According to DFT (LDA), wurtzite CdO (space group P63mc) has a shear modulus (Hill average) of 14.96 GPa, a Young's modulus (Hill average) of 42.94 GPa, an elastic constant C11 of 144.3 GPa, an elastic constant C12 of 114.4 GPa, an elastic constant C13 of 100.0 GPa and an elastic constant C33 of 109.1 GPa.
According to GFN1-xTB (tight binding), In2PAs (space group R3m) (+3% uniaxial strain along [11-20], other dimensions held) has an energy relative to the unstrained cell of 6.621 meV/atom and a uniaxial stress, positive in tension of 2.551 GPa.
According to DFT-HSE06, a sheet of Re2Se3S (+1.5% biaxial strain in its plane) has a calculated smallest direct gap of 1.977 eV.
According to SevenNet-l3i5+D3(BJ) (machine-learned potential), ordered Mg0.75Zn0.25F2 (space group Pmmm, #47) has a bulk modulus of 94 GPa.